DFT results

[HSE06-D3(BJ)//r²SCAN+rVV10] amorphous SiO2 with 4.1 OH per nm², reaction O-H* + Hf(OtBu)4 → O-Hf(OtBu)3* + tBuOH (Hf(OtBu)4 = tetrakis(tert-butoxo)hafnium) at a full inhibitor layer of trimethoxy(propyl)silane (bound by Si(nPr)(OMe)3 + H* → SiC5H13O2* + CH4O; 2.8 per nm²), less one molecule per cell,, 1.45 nm² cell (remark: not checked against measurements; crowded by its periodic images; one patch of a glass that a learned potential made; the slab has a lower form): ΔE‡ (from the adsorbed state) = 1.88 eV
[r²SCAN+rVV10] F-terminated Si(100)-(2×1) (one F per dimer atom), etch step (*O)(*Si)(*SiF)SiF + HF(g) → (*Si)(*SiF)SiF2···*OH (HF adding across the Si-O back bond; O inserted in one of its back bonds), periodic slab with a lateral area of 1.18 nm² (remark: this method missed its lab check on barriers): intrinsic activation barrier (referenced to the adsorbed reactants) = 1.13 eV, TS energy relative to isolated reactants = 0.69 eV, ΔE‡_rev = 0.46 eV